First-principles data

crystal & symmetry & method & remark & theoretical bandgap energy [eV] \\
\hline
Ca2Pt2Ge & C2/c & HSE06 & - & 0.00 \\
MgCoMnO4 & P2/m & HSE06 & - & 3.00 \\
AgZnMn4Se8 & F-43m & HSE06 & - & 0.00 \\
9R-BaMnO3 & R-3m & GW (G₀W₀@r²SCAN) & - & 3.51 \\
Dy3Si2O6Cl5 & C2/m & HSE06 & 4f levels left out & 6.23 \\
KEuP4O12 & P21 & HSE06 & - & 3.37 \\
C6H9N5O4 & P-1 & HSE06 & - & 4.90 \\
Li2WSiN4 & I-4 & r2SCAN & - & 2.96 \\
K3P & P63/mmc & HSE06 & - & 0.88 \\
YTiTaO6 & P-31c & HSE06 & - & 5.09 \\
SrAu2In6 & P4/mmm & r2SCAN & - & 0.00 \\
TlFeBr4 & Pnna & HSE06 & - & 2.65 \\
ordered HgTe0.5Se0.5 & P-4m2 & HSE06 & - & 0.00 \\
Sc4Pt2Ga5 & P2/m & r2SCAN & - & 0.00 \\
Ta2Mo & I4/mmm & r2SCAN & - & 0.00 \\
LuInBr6 & C2 & HSE06 & - & 3.78 \\
Ge3TeSe2 & Cmc21 & r²SCAN+rVV10 & - & 0.31 \\
C2H3N & Cmc21 & HSE06 & - & 7.90 \\
Sr2Ac3PaN6 & C2/m & HSE06 & - & 1.47 \\
Ba2B12H12 & Fm-3 & HSE06 & - & 0.00 \\
C12H8CuN4O2 & P21 & HSE06 & - & 3.12 \\
BiCrNbO6 & Cmm2 & HSE06 & - & 0.94 \\
Fr2CdS2 & Ibam & HSE06 & - & 2.89 \\
Sr4SbAs & P4/mmm & HSE06 & - & 0.00 \\